Computed values

monoclinic Ca2Sr3Si2N6 (C2/c, no. 15) was studied in r2SCAN, where its electrons per atom (filled shells, Si 3p) equals 1.1, its band centre from the valence band top (filled shells, Si 3p) equals -3.74 eV, its electrons per atom (filled shells, N 2p) equals 4.7 and its band centre from the valence band top (filled shells, N 2p) equals -2.05 eV. hexagonal GaCoTh (P-62m, no. 189) was studied in r2SCAN, where its electrons per atom (filled shells, Ga 4s) equals 1.1, its band centre from the Fermi level (filled shells, Ga 4s) equals -6.42 eV, its electrons per atom (filled shells, Ga 4p) equals 2.1 and its band centre from the Fermi level (filled shells, Ga 4p) equals -2.55 eV. CaLaCuAg (F-43m) was studied in r2SCAN, where its electrons per atom (filled shells, Ag 4d) equals 9.8 and its band centre from the Fermi level (filled shells, Ag 4d) equals -5.21 eV. monoclinic CuCs4Sb2Br12 (C2/m, no. 12) was studied in r2SCAN+U+rVV10, where its electrons per atom (filled shells, Sb 5p) equals 2.2, its electrons per atom (filled shells, Br 4p) equals 5.5 and its band centre from the Fermi level (filled shells, Br 4p) equals -2.43 eV. Within r2SCAN, tetragonal Ga2Ni2Ca (I4/mmm, no. 139) is found to have an electrons per atom (filled shells, Ni 3d) of 8.9, a band centre from the Fermi level (filled shells, Ni 3d) of -1.97 eV, an electrons per atom (filled shells, Ga 4s) of 1.4, a band centre from the Fermi level (filled shells, Ga 4s) of -6.69 eV, an electrons per atom (filled shells, Ga 4p) of 2.6 and a band centre from the Fermi level (filled shells, Ga 4p) of -2.70 eV. Sr2Pd4GeSi3 (P-4m2) was studied in r2SCAN, where its electrons per atom (filled shells, Pd 4d) equals 9.3, its band centre from the Fermi level (filled shells, Pd 4d) equals -3.80 eV, its electrons per atom (filled shells, Ge 4s) equals 1.5, its band centre from the Fermi level (filled shells, Ge 4s) equals -8.65 eV, its electrons per atom (filled shells, Ge 4p) equals 3.0 and its band centre from the Fermi level (filled shells, Ge 4p) equals -3.14 eV. Within r2SCAN, monoclinic SnIn2Sr2 (C2/m, no. 12) is found to have an electrons per atom (filled shells, Sn 5p) of 3.3 and a band centre from the Fermi level (filled shells, Sn 5p) of -2.24 eV. triclinic C12H26Cl2N2O4Pd (P-1, no. 2) was studied in r2SCAN+rVV10, where its electrons per atom (filled shells, C 2p) equals 2.8, its band centre from the valence band top (filled shells, C 2p) equals -5.75 eV, its electrons per atom (filled shells, O 2p) equals 4.5, its band centre from the valence band top (filled shells, O 2p) equals -3.93 eV, its electrons per atom (filled shells, Cl 3p) equals 5.6 and its band centre from the valence band top (filled shells, Cl 3p) equals -2.15 eV. Within r2SCAN+rVV10, tetragonal AgSrTe2 (I4/mmm, no. 139) is found to have an electrons per atom (filled shells, Ag 4d) of 9.9, a band centre from the Fermi level (filled shells, Ag 4d) of -5.71 eV, an electrons per atom (filled shells, Te 5s) of 1.9, a band centre from the Fermi level (filled shells, Te 5s) of -12.18 eV, an electrons per atom (filled shells, Te 5p) of 4.8 and a band centre from the Fermi level (filled shells, Te 5p) of -3.69 eV. trigonal KCs2At3 (P-3m1, no. 164) was studied in r2SCAN+rVV10, where its electrons per atom (filled shells, Cs 5p) equals 6.0, its band centre from the valence band top (filled shells, Cs 5p) equals -7.28 eV, its electrons per atom (filled shells, K 3p) equals 6.0, its band centre from the valence band top (filled shells, K 3p) equals -12.62 eV, its electrons per atom (filled shells, At 6p) equals 5.7 and its band centre from the valence band top (filled shells, At 6p) equals -0.47 eV. eta-carbide-type Ni2Ti4O was studied in r2SCAN, where its electrons per atom (filled shells, Ti 3d) equals 2.9, its band centre from the Fermi level (filled shells, Ti 3d) equals -1.84 eV, its electrons per atom (filled shells, Ni 3d) equals 8.8, its band centre from the Fermi level (filled shells, Ni 3d) equals -2.40 eV, its electrons per atom (filled shells, O 2p) equals 4.9 and its band centre from the Fermi level (filled shells, O 2p) equals -7.52 eV. Within r2SCAN, tetragonal AlInAg2Pd2Zr2 (P-4m2, no. 115) is found to have an electrons per atom (filled shells, In 5s) of 1.2, a band centre from the Fermi level (filled shells, In 5s) of -6.35 eV, an electrons per atom (filled shells, In 5p) of 2.6, a band centre from the Fermi level (filled shells, In 5p) of -2.84 eV, an electrons per atom (filled shells, Al 3p) of 2.6 and a band centre from the Fermi level (filled shells, Al 3p) of -2.90 eV.